Computed values

- SiH$_3$SiH$_2$SiH$_2$ adsorbed on the Cl-precovered (6.9 nm⁻²), Ni/Si-terminated NiSi(111) surface, periodic surface cell of 1.16 square nanometres: rev-vdW-DF2 shortest adsorbate-to-substrate Si–Ni bond distance 2.25 Å, minimum Si-Si bond length between adsorbate and surface 2.57 Å, shortest adsorbate-to-substrate H–Si bond distance 1.73 Å, maximum Si-H bond length within the adsorbate 1.65 Å, maximum Si-Si bond length within the adsorbate 2.36 Å
- SiH3SiH2SiH2 adsorbed on Ni-terminated δ-Ni2Si(100) (axes b < a < c) precovered with 22.9 Ni per nm², 1.05 nm² cell: rev-vdW-DF2 shortest adsorbate-to-substrate Si–Ni bond distance 2.22 Å, shortest adsorbate-to-substrate H–Ni bond distance 1.58 Å, maximum Si-H bond length within the adsorbate 1.71 Å, maximum Si-Si bond length within the adsorbate 2.35 Å